Computed values

With GGA-PBEsol, we obtain for ScMg₃AlO₆ [R3m, no. 160] a hole mass (harmonic mean over directions) of 1.231 m_e.

With HSE12s, we obtain for ordered W₁.₅Mo₀.₅TaAl [Pm, no. 6] a volume of 16 Å³ per atom.

Calculations on Ba2Bi2O5 [Ima2] (-4.5% biaxial strain in the (001) plane) with HSE (remark: doubtful: two programs disagree under PBEsol) yield a longest distance from Bi to its first shell of neighbours of 2.671 Å.

Calculations on ZrNb₂WC₄ [C2/m, no. 12] with r²SCAN yield a density of states within about 0.2 eV of the Fermi level of 0.380 states/eV per atom.

Calculations on Ir3Cd7 [Im-3m] with MS2 yield a density of states within about 0.4 eV of the Fermi level of 0.498 states/eV per atom.

Calculations on LaInHgTe₃ [Cmcm, no. 63] with HSE yield a formation energy of -0.9 eV per atom.

Calculations on Ca₂HfO₄ [I4/mmm, no. 139] with r²SCAN yield a hole mass (harmonic mean over directions) of 1.404 m_e.

With GGA-PBEsol, we obtain for NbCoNiAl [P4/nmm, no. 129] (remark: doubtful) a magnetic moment of 0.3 μB per atom.

Calculations on Sr₃In₂O₄Te₂ [R-3m, no. 166] (pressurized to 4.5 GPa) with HSE06+D3(BJ) (remark: doubtful: it relaxed to a cell whose proportions differ from the given one's by over 8%) yield a density of states within about 0.4 eV of the Fermi level of 0.164 states/eV per atom.

With HSE, we obtain for SrLaZnNbO6 [P1] a computed band gap of 5.0 eV.

With evGW0@r²SCAN, we obtain for C₂₂H₁₂S₂ [P2₁, no. 4] a computed smallest direct gap of 3.260 eV.

With r²SCAN+D3(BJ), we obtain for Sr2SeI2 [P-3m1] (on the lattice of Sr2TeI2) an onset of strong absorption (10 per μm) of 4.104 eV, a reflectance at 589 nm of 11.87 %, a refractive index at 589 nm of 2.051, an extinction coefficient at 589 nm of 0.000, a refractive index at 193 nm of 2.269 and an extinction coefficient at 193 nm of 1.416.